Calculated properties

Nb4N5 in I4/m by r2SCAN -> electrons per atom (filled shells, Nb 4d) 3.2, band centre from the Fermi level (filled shells, Nb 4d) -4.66 eV, electrons per atom (filled shells, N 2p) 4.1, band centre from the Fermi level (filled shells, N 2p) -5.20 eV
Se₄Tl₃U in P2/c, monoclinic by r2SCAN+rVV10 -> electrons per atom (filled shells, Se 4p) 4.3, band centre from the valence band top (filled shells, Se 4p) -2.03 eV
ordered MgTe₀.₂Se₀.₈ in I-4m2, tetragonal by r2SCAN+rVV10 -> electrons per atom (filled shells, Te 5s) 1.8, band centre from the valence band top (filled shells, Te 5s) -9.97 eV, electrons per atom (filled shells, Te 5p) 5.4, band centre from the valence band top (filled shells, Te 5p) -1.43 eV, electrons per atom (filled shells, Se 4p) 5.4, band centre from the valence band top (filled shells, Se 4p) -2.11 eV
MgPtAl4 in Cmcm by r2SCAN -> electrons per atom (filled shells, Pt 5d) 9.1, band centre from the Fermi level (filled shells, Pt 5d) -4.74 eV, electrons per atom (filled shells, Al 3p) 2.3, band centre from the Fermi level (filled shells, Al 3p) -3.79 eV
Bi₂Ca₂SSc₂ in I4/mmm, tetragonal by r2SCAN+rVV10 -> electrons per atom (filled shells, S 3p) 4.8, band centre from the Fermi level (filled shells, S 3p) -5.94 eV
ordered Ba₀.₃Sr₀.₇ in Amm2, orthorhombic by r2SCAN -> electrons per atom (filled shells, Ba 5p) 6.0, band centre from the Fermi level (filled shells, Ba 5p) -14.57 eV
BaCuIrO₅ in C2/c, monoclinic by r2SCAN+U -> electrons per atom (filled shells, Ba 5p) 5.9, band centre from the valence band top (filled shells, Ba 5p) -10.92 eV, electrons per atom (filled shells, Cu 3d) 9.2, band centre from the valence band top (filled shells, Cu 3d) -3.95 eV, electrons per atom (filled shells, Ir 5d) 6.1, band centre from the valence band top (filled shells, Ir 5d) -5.18 eV
C₁₈H₁₄N₈ in P2₁/c, monoclinic by r2SCAN+rVV10 -> electrons per atom (filled shells, C 2p) 2.5, band centre from the valence band top (filled shells, C 2p) -6.01 eV, electrons per atom (filled shells, H 1s) 0.5, band centre from the valence band top (filled shells, H 1s) -7.79 eV, electrons per atom (filled shells, N 2p) 3.7, band centre from the valence band top (filled shells, N 2p) -5.65 eV
In₂Mg₃Sr in C2/m, monoclinic by r2SCAN -> electrons per atom (filled shells, In 5s) 1.6, band centre from the Fermi level (filled shells, In 5s) -5.53 eV, electrons per atom (filled shells, In 5p) 3.5, band centre from the Fermi level (filled shells, In 5p) -1.72 eV
FeRu₃V₄ in Pmmm, orthorhombic by r2SCAN -> electrons per atom (filled shells, V 3d) 3.8, band centre from the Fermi level (filled shells, V 3d) -2.57 eV, electrons per atom (filled shells, Fe 3d) 6.7, band centre from the Fermi level (filled shells, Fe 3d) -2.82 eV, electrons per atom (filled shells, Ru 4d) 7.3, band centre from the Fermi level (filled shells, Ru 4d) -3.60 eV
Al₂Au₂Ce in P4/nmm, tetragonal by r2SCAN -> electrons per atom (filled shells, Ce 5d) 2.2, band centre from the Fermi level (filled shells, Ce 5d) -2.28 eV, electrons per atom (filled shells, Ce 4f) 1.1, band centre from the Fermi level (filled shells, Ce 4f) -0.45 eV, electrons per atom (filled shells, Au 5d) 9.5, band centre from the Fermi level (filled shells, Au 5d) -5.43 eV
V4AuGeN2 in P-6m2 by r2SCAN -> electrons per atom (filled shells, Ge 4p) 2.9, band centre from the Fermi level (filled shells, Ge 4p) -3.92 eV, electrons per atom (filled shells, N 2p) 4.1, band centre from the Fermi level (filled shells, N 2p) -6.40 eV